Computed values

Calculations on InPt$_{3}$Mg$_{4}$ (space group P4/mmm) with rSCAN yield a density of states within about 0.2 eV of the Fermi level of 0.282 states/eV per atom.
Calculations on Ta4MoIr3 (space group I4/mmm) with PBEsol+DMFT yield a theoretical band gap of 0.0 eV.
With OFR2, we obtain for Ru$_{3}$SrBa$_{2}$O$_{9}$ (space group R-3m) a density of states within about 0.4 eV of the Fermi level of 0.604 states/eV per atom.
With MACE-MPA-0+D3(BJ) (machine-learned potential), we obtain for C7H8N4Te (space group P21) (-3% biaxial strain in the (010) plane) an energy relative to the unstrained cell of 1.640 meV/atom and a mean in-plane stress, positive in tension of -0.432 GPa.
Calculations on Ca2Ta3O8 (space group C2/m) with HSE yield a density of states within about 0.4 eV of the Fermi level of 0.132 states/eV per atom.
Calculations on BiZrSc (space group I4/mmm) (-4.5% isotropic strain within the (110) plane) with r²SCAN yield a volume of 23 Å³/atom.
With r²SCAN, we obtain for Cu$_{2}$Pd$_{3}$Mg (space group P-3m1) (+4.5% isotropic strain within the (10-10) plane) a reflectance at 589 nm of 59.55 %, a refractive index at 589 nm of 2.340, an extinction coefficient at 589 nm of 3.462 and an extinction coefficient at 193 nm of 1.379.
With TPSS, we obtain for KHfTe2 (space group R3m) a density of states within about 0.2 eV of the Fermi level of 0.525 states/eV per atom and a mean Fermi velocity of 4.342 10⁵ m/s.
Calculations on AgLa$_{4}$Mg$_{3}$ (space group P4/mmm) with r²SCAN yield an energy of formation of -0.2 eV/atom.
Calculations on Zn$_{3}$Hg$_{2}$CdSe$_{6}$ (space group Pmm2) with r²SCAN yield a volume of 26 Å³/atom.
With BEEF-vdW, we obtain for Al$_{4}$CuNi$_{2}$ (space group R3m) a density of states within about 0.2 eV of the Fermi level of 0.456 states/eV per atom.
Calculations on MgSnPb$_{3}$Te$_{5}$ (space group R3m) (-1% [11-20] uniaxial strain) with r²SCAN yield a mean transverse strain of 0.311 %.